1. ScZnGaSi in Pmmm: r2SCAN meta-GGA ħω_p 6.75 eV, rms Fermi velocity ⟨v_F²⟩^(1/2) 8.62 ×10⁵ m/s, ρ0λ product 10.0 ×10⁻¹⁶ Ω m², lowest plasma frequency ωp 6.47 eV, largest principal plasma frequency 7.15 eV, figure of merit ρλ along the optimal transport axis 8.97 ×10⁻¹⁶ Ω m²
2. Hf1 Rh1 Sn1 Tc1 in F4̄3m, no. 216: r2SCAN meta-GGA ħω_p 0.64 eV, rms Fermi velocity ⟨v_F²⟩^(1/2) 2.99 ×10⁵ m/s, ρ0λ product 448 ×10⁻¹⁶ Ω m²
3. Ag2 Ca1 Ga1 Zn1 in Imm2, no. 44: r2SCAN meta-GGA ħω_p 6.03 eV, rms Fermi velocity ⟨v_F²⟩^(1/2) 8.69 ×10⁵ m/s, ρ0λ product 12.3 ×10⁻¹⁶ Ω m², lowest plasma frequency ωp 5.53 eV, largest principal plasma frequency 6.34 eV, figure of merit ρλ along the optimal transport axis 11.2 ×10⁻¹⁶ Ω m²
4. Al1 La1 Mg2 Pd4 in R3̄m, no. 166: r2SCAN meta-GGA ħω_p 4.53 eV, rms Fermi velocity ⟨v_F²⟩^(1/2) 5.50 ×10⁵ m/s, ρ0λ product 14.3 ×10⁻¹⁶ Ω m², lowest plasma frequency ωp 3.99 eV, largest principal plasma frequency 4.78 eV, figure of merit ρλ along the optimal transport axis 13.0 ×10⁻¹⁶ Ω m²
5. Ta6Mn5Fe in Immm: r2SCAN meta-GGA ħω_p 3.38 eV, rms Fermi velocity ⟨v_F²⟩^(1/2) 3.61 ×10⁵ m/s, ρ0λ product 19.2 ×10⁻¹⁶ Ω m², lowest plasma frequency ωp 3.34 eV, largest principal plasma frequency 3.44 eV, figure of merit ρλ along the optimal transport axis 17.7 ×10⁻¹⁶ Ω m²
6. Ca1 Ge1 Rh3 Sn1 in P6̄m2, no. 187: r2SCAN meta-GGA ħω_p 4.88 eV, rms Fermi velocity ⟨v_F²⟩^(1/2) 6.37 ×10⁵ m/s, ρ0λ product 14.4 ×10⁻¹⁶ Ω m², lowest plasma frequency ωp 2.82 eV, largest principal plasma frequency 7.46 eV, figure of merit ρλ along the optimal transport axis 6.78 ×10⁻¹⁶ Ω m²
7. Cr2 Ni6 Pd1 in C2/m, no. 12: r2SCAN meta-GGA ħω_p 2.54 eV, rms Fermi velocity ⟨v_F²⟩^(1/2) 1.62 ×10⁵ m/s, ρ0λ product 14.3 ×10⁻¹⁶ Ω m², lowest plasma frequency ωp 2.28 eV, largest principal plasma frequency 2.96 eV, figure of merit ρλ along the optimal transport axis 11.9 ×10⁻¹⁶ Ω m²
8. Ba1 Cu3 S3 in Pm3̄n, no. 223: r2SCAN meta-GGA ħω_p 2.72 eV, rms Fermi velocity ⟨v_F²⟩^(1/2) 4.36 ×10⁵ m/s, ρ0λ product 29.2 ×10⁻¹⁶ Ω m²
9. Ga2 Sc8 Ti1 in C2/m, no. 12: r2SCAN meta-GGA ħω_p 1.33 eV, rms Fermi velocity ⟨v_F²⟩^(1/2) 1.32 ×10⁵ m/s, ρ0λ product 39.1 ×10⁻¹⁶ Ω m², lowest plasma frequency ωp 0.98 eV, largest principal plasma frequency 1.76 eV, figure of merit ρλ along the optimal transport axis 23.4 ×10⁻¹⁶ Ω m²
10. P1 Pt3 Y1 in I4mm, no. 107: r2SCAN meta-GGA ħω_p 3.97 eV, rms Fermi velocity ⟨v_F²⟩^(1/2) 5.47 ×10⁵ m/s, ρ0λ product 17.6 ×10⁻¹⁶ Ω m², lowest plasma frequency ωp 3.96 eV, largest principal plasma frequency 3.97 eV, figure of merit ρλ along the optimal transport axis 16.4 ×10⁻¹⁶ Ω m²
11. Au1 Ga2 Ir2 Mn1 Ti2 in Pmm2, no. 25: r2SCAN meta-GGA ħω_p 2.07 eV, rms Fermi velocity ⟨v_F²⟩^(1/2) 3.37 ×10⁵ m/s, ρ0λ product 39.9 ×10⁻¹⁶ Ω m², lowest plasma frequency ωp 1.37 eV, largest principal plasma frequency 2.69 eV, figure of merit ρλ along the optimal transport axis 23.4 ×10⁻¹⁶ Ω m²
12. La2 Pt3 Rh1 Sb4 in P4̄m2, no. 115: r2SCAN meta-GGA ħω_p 3.50 eV, rms Fermi velocity ⟨v_F²⟩^(1/2) 5.30 ×10⁵ m/s, ρ0λ product 22.8 ×10⁻¹⁶ Ω m², lowest plasma frequency ωp 2.67 eV, largest principal plasma frequency 3.85 eV, figure of merit ρλ along the optimal transport axis 18.6 ×10⁻¹⁶ Ω m²
13. Ir6 Sc1 Si4 in P6̄m2, no. 187: r2SCAN meta-GGA ħω_p 2.62 eV, rms Fermi velocity ⟨v_F²⟩^(1/2) 3.64 ×10⁵ m/s, ρ0λ product 29.6 ×10⁻¹⁶ Ω m², lowest plasma frequency ωp 2.31 eV, largest principal plasma frequency 3.16 eV, figure of merit ρλ along the optimal transport axis 23.0 ×10⁻¹⁶ Ω m²
14. Mg1 Rh2 Sc3 in P4/mmm, no. 123: r2SCAN meta-GGA ħω_p 4.14 eV, rms Fermi velocity ⟨v_F²⟩^(1/2) 4.98 ×10⁵ m/s, ρ0λ product 15.2 ×10⁻¹⁶ Ω m², lowest plasma frequency ωp 3.63 eV, largest principal plasma frequency 4.37 eV, figure of merit ρλ along the optimal transport axis 14.0 ×10⁻¹⁶ Ω m²
15. Au3 La3 Y2 in Immm, no. 71: r2SCAN meta-GGA ħω_p 3.43 eV, rms Fermi velocity ⟨v_F²⟩^(1/2) 3.92 ×10⁵ m/s, ρ0λ product 17.8 ×10⁻¹⁶ Ω m², lowest plasma frequency ωp 2.34 eV, largest principal plasma frequency 3.94 eV, figure of merit ρλ along the optimal transport axis 12.8 ×10⁻¹⁶ Ω m²
16. Ge2 Ho2 Os1 in C2/m, no. 12: r2SCAN meta-GGA ħω_p 1.83 eV, rms Fermi velocity ⟨v_F²⟩^(1/2) 2.31 ×10⁵ m/s, ρ0λ product 39.8 ×10⁻¹⁶ Ω m², lowest plasma frequency ωp 1.67 eV, largest principal plasma frequency 1.97 eV, figure of merit ρλ along the optimal transport axis 36.2 ×10⁻¹⁶ Ω m²
17. Y5Zn2Ga in I4/mcm: r2SCAN meta-GGA ħω_p 1.73 eV, rms Fermi velocity ⟨v_F²⟩^(1/2) 2.07 ×10⁵ m/s, ρ0λ product 37.0 ×10⁻¹⁶ Ω m², lowest plasma frequency ωp 1.47 eV, largest principal plasma frequency 1.85 eV, figure of merit ρλ along the optimal transport axis 32.2 ×10⁻¹⁶ Ω m²
18. Co3 Ta1 in R3̄m, no. 166: r2SCAN meta-GGA ħω_p 2.79 eV, rms Fermi velocity ⟨v_F²⟩^(1/2) 2.15 ×10⁵ m/s, ρ0λ product 18.1 ×10⁻¹⁶ Ω m², lowest plasma frequency ωp 2.55 eV, largest principal plasma frequency 2.90 eV, figure of merit ρλ along the optimal transport axis 17.4 ×10⁻¹⁶ Ω m²
19. In5 La9 Ru4 in I4/mmm, no. 139: r2SCAN meta-GGA ħω_p 2.22 eV, rms Fermi velocity ⟨v_F²⟩^(1/2) 2.71 ×10⁵ m/s, ρ0λ product 29.2 ×10⁻¹⁶ Ω m², lowest plasma frequency ωp 2.04 eV, largest principal plasma frequency 2.55 eV, figure of merit ρλ along the optimal transport axis 26.1 ×10⁻¹⁶ Ω m²
20. YNbB4 in P6/mmm: r2SCAN meta-GGA ħω_p 4.53 eV, rms Fermi velocity ⟨v_F²⟩^(1/2) 7.29 ×10⁵ m/s, ρ0λ product 18.2 ×10⁻¹⁶ Ω m², lowest plasma frequency ωp 3.49 eV, largest principal plasma frequency 4.97 eV, figure of merit ρλ along the optimal transport axis 15.1 ×10⁻¹⁶ Ω m²
21. Ti2NbGe in P4/mmm: r2SCAN meta-GGA ħω_p 4.17 eV, rms Fermi velocity ⟨v_F²⟩^(1/2) 3.72 ×10⁵ m/s, ρ0λ product 11.2 ×10⁻¹⁶ Ω m², lowest plasma frequency ωp 3.56 eV, largest principal plasma frequency 4.45 eV, figure of merit ρλ along the optimal transport axis 9.83 ×10⁻¹⁶ Ω m²
22. La4Br5Cl in C2/m: r2SCAN+rVV10 ħω_p 2.00 eV, rms Fermi velocity ⟨v_F²⟩^(1/2) 4.01 ×10⁵ m/s, ρ0λ product 51.0 ×10⁻¹⁶ Ω m², lowest plasma frequency ωp 1.47 eV, largest principal plasma frequency 2.50 eV, figure of merit ρλ along the optimal transport axis 33.2 ×10⁻¹⁶ Ω m²
23. Ag1 C1 La2 Mn1 in P4/mmm, no. 123: r2SCAN meta-GGA ħω_p 2.81 eV, rms Fermi velocity ⟨v_F²⟩^(1/2) 3.18 ×10⁵ m/s, ρ0λ product 22.7 ×10⁻¹⁶ Ω m², lowest plasma frequency ωp 2.15 eV, largest principal plasma frequency 3.09 eV, figure of merit ρλ along the optimal transport axis 18.8 ×10⁻¹⁶ Ω m²
24. Co1 Ir2 Sc4 Zn1 in R3̄m, no. 166: r2SCAN meta-GGA ħω_p 2.69 eV, rms Fermi velocity ⟨v_F²⟩^(1/2) 3.56 ×10⁵ m/s, ρ0λ product 26.9 ×10⁻¹⁶ Ω m², lowest plasma frequency ωp 1.73 eV, largest principal plasma frequency 3.06 eV, figure of merit ρλ along the optimal transport axis 21.3 ×10⁻¹⁶ Ω m²
25. C3 W2 Y2 in C2/m, no. 12: r2SCAN meta-GGA ħω_p 3.11 eV, rms Fermi velocity ⟨v_F²⟩^(1/2) 5.12 ×10⁵ m/s, ρ0λ product 27.2 ×10⁻¹⁶ Ω m², lowest plasma frequency ωp 2.38 eV, largest principal plasma frequency 3.54 eV, figure of merit ρλ along the optimal transport axis 20.8 ×10⁻¹⁶ Ω m²
26. P1 Pt1 S4 in P1̄, no. 2: r2SCAN+rVV10 ħω_p 1.39 eV, rms Fermi velocity ⟨v_F²⟩^(1/2) 1.76 ×10⁵ m/s, ρ0λ product 50.4 ×10⁻¹⁶ Ω m², lowest plasma frequency ωp 0.71 eV, largest principal plasma frequency 1.92 eV, figure of merit ρλ along the optimal transport axis 30.2 ×10⁻¹⁶ Ω m²
27. Au8 Ge1 Sb2 in C2/m, no. 12: r2SCAN meta-GGA ħω_p 5.32 eV, rms Fermi velocity ⟨v_F²⟩^(1/2) 8.55 ×10⁵ m/s, ρ0λ product 15.5 ×10⁻¹⁶ Ω m², lowest plasma frequency ωp 4.40 eV, largest principal plasma frequency 6.09 eV, figure of merit ρλ along the optimal transport axis 12.4 ×10⁻¹⁶ Ω m²
28. Ge1 Ir1 Ni1 in Pnma, no. 62: r2SCAN meta-GGA ħω_p 3.24 eV, rms Fermi velocity ⟨v_F²⟩^(1/2) 2.91 ×10⁵ m/s, ρ0λ product 15.7 ×10⁻¹⁶ Ω m², lowest plasma frequency ωp 3.05 eV, largest principal plasma frequency 3.44 eV, figure of merit ρλ along the optimal transport axis 13.7 ×10⁻¹⁶ Ω m²
29. Y3Pd2Ga7 in Cmmm: r2SCAN meta-GGA ħω_p 4.39 eV, rms Fermi velocity ⟨v_F²⟩^(1/2) 5.97 ×10⁵ m/s, ρ0λ product 16.5 ×10⁻¹⁶ Ω m², lowest plasma frequency ωp 2.70 eV, largest principal plasma frequency 5.10 eV, figure of merit ρλ along the optimal transport axis 12.9 ×10⁻¹⁶ Ω m²
30. Mg2 Ni1 Sn2 in C2/m, no. 12: r2SCAN meta-GGA ħω_p 4.72 eV, rms Fermi velocity ⟨v_F²⟩^(1/2) 6.89 ×10⁵ m/s, ρ0λ product 16.4 ×10⁻¹⁶ Ω m², lowest plasma frequency ωp 3.50 eV, largest principal plasma frequency 5.42 eV, figure of merit ρλ along the optimal transport axis 13.0 ×10⁻¹⁶ Ω m²
31. Ir2 Rh1 Zn1 in C2/m, no. 12: r2SCAN meta-GGA ħω_p 5.52 eV, rms Fermi velocity ⟨v_F²⟩^(1/2) 4.20 ×10⁵ m/s, ρ0λ product 8.04 ×10⁻¹⁶ Ω m², lowest plasma frequency ωp 3.50 eV, largest principal plasma frequency 6.95 eV, figure of merit ρλ along the optimal transport axis 5.25 ×10⁻¹⁶ Ω m²
32. Ni4 Sn1 Y1 in Cmmm, no. 65: r2SCAN meta-GGA ħω_p 4.33 eV, rms Fermi velocity ⟨v_F²⟩^(1/2) 3.66 ×10⁵ m/s, ρ0λ product 10.7 ×10⁻¹⁶ Ω m², lowest plasma frequency ωp 3.93 eV, largest principal plasma frequency 4.91 eV, figure of merit ρλ along the optimal transport axis 9.26 ×10⁻¹⁶ Ω m²